r2SCAN meta-GGA gives Ti2Pt2S7Te (Cm) a max. Γ phonon freq. (computed cell) of 411.3 cm⁻¹.
r2SCAN meta-GGA predicts that Ca2MgTeO6 (C2/m) has a max. Γ phonon freq. (computed cell) of 765.5 cm⁻¹.
SevenNet-0 (machine-learned potential) predicts that La3Y2Si2O12 (C2/m) has a max. Γ phonon freq. (computed cell) of 665.3 cm⁻¹.
DFT (PBEsol) gives normal spinel Mg2TiO4 (Fd-3m) a max. Γ phonon freq. (computed cell) of 766.5 cm⁻¹.
MACE-MPA-0 (machine-learned potential) predicts that FeAsTe (P2_1/c) has a max. Γ phonon freq. (computed cell) of 267.0 cm⁻¹.
r2SCAN+rVV10 gives HgCP2 (P2_1/c) a max. Γ phonon freq. (computed cell) of 1359 cm⁻¹.
HSE06 hybrid DFT gives ordered Zn0.75Cd0.25O2 (R-3) a max. Γ phonon freq. (computed cell) of 963.7 cm⁻¹ and a ZnO2–CdO2 mixing energy (Pa-3 endmembers as reference) of 22.05 meV/atom.
HSE06 hybrid DFT predicts that Sr2Y2AgAuSe6 (Amm2) has a max. Γ phonon freq. (computed cell) of 192.4 cm⁻¹ and a SrYAgSe3–SrYAuSe3 mixing energy (Cmcm endmembers as reference) of -0.514 meV/atom.
SevenNet-0 (machine-learned potential) predicts that CsKPbF6 (P3m1) has a max. Γ phonon freq. (computed cell) of 465.8 cm⁻¹.
r2SCAN meta-GGA gives A-type Lu2O3 (P-3m1) a max. Γ phonon freq. (computed cell) of 627.5 cm⁻¹.
PET-OMAD-S (machine-learned potential) predicts that Cs2BiSbN2 (Cm) has a max. Γ phonon freq. (computed cell) of 2074 cm⁻¹ and a CsBiN–CsSbN mixing energy (C2/m endmembers as reference) of -0.764 meV/atom.
r2SCAN meta-GGA gives MgZn2SeTe2 (Imm2) a max. Γ phonon freq. (computed cell) of 282.5 cm⁻¹.